Calculated properties

Q: What does SOGGA11 give for Sr2ZnPBi in Cmc21 (at 8 GPa)?
A: The average volume per atom is 26.2 Å^3/atom.